GGA-PBEsol gives Tl substituting for Al (next to 5 Al) in BaRhAl6 (space group P4/mmm) (1 in 24) a substitution energy of 0.13 eV.
SCAN predicts that P_B in AlB2-type TiB2 (substituted fraction x = 1/16) (remark: doubtful: it includes the strain energy of another functional's geometry) has a substitution energy of 2.68 eV.
vdW-DF3-opt2 gives Te_As (site 3 of 3) in Ga5AlAs3Sb3 (space group Cm, #8) (substituted fraction x = 1/9) (remark: doubtful: it includes the strain energy of another functional's geometry) a substitution energy of 0.58 eV.
HSE predicts that As substituting for Ge (4-fold site) in Ca2Cu4PtGe3 (space group C222) (1 in 9) has a substitution energy of -0.29 eV.
r²SCAN predicts that Si_Nb in delta′-NbN (space group P6_3/mmc, #194) (substituted fraction x = 1/18) has a substitution energy of 4.68 eV.
r2SCAN+SOC predicts that Rh substituting for Ta (site 1 of 2) in 4Hb-TaS2 (space group P63/mmc) (1 in 12) (remark: doubtful: it includes the strain energy of another functional's geometry) has a substitution energy of 1.79 eV.
r²SCAN gives Cl_C in Al4CO4 (space group Cmc2_1, #36) (substituted fraction x = 1/4) a substitution energy of 3.34 eV.
r²SCAN predicts that Pb substituting for Si (site 5 of 6) in SnSi6C2Ge5 (space group R3m) (1 in 18) has a substitution energy of 1.47 eV.
DFT-LDA predicts that Co substituting for Mn in VMoMn4 (space group F-43m) (1 in 16) (remark: doubtful: it includes the strain energy of another functional's geometry) has a substitution energy of 0.01 eV.
GGA-PBEsol predicts that Se_N in Hf4ZnN2S (space group P-6m2, #187) (substituted fraction x = 1/8) has a substitution energy of 4.12 eV.
HSE gives C_N (site 8 of 8) in Ta2W5MoN8 (space group P1, #1) (substituted fraction x = 1/16) (remark: doubtful: the cell isn't fully relaxed) a substitution energy of -0.58 eV.
SCAN+rVV10 gives Sn substituting for Ga (site 5 of 5) in Ga5AlAsSb5 (space group Pm) (1 in 20) (remark: doubtful: it includes the strain energy of another functional's geometry) a substitution energy of 0.62 eV.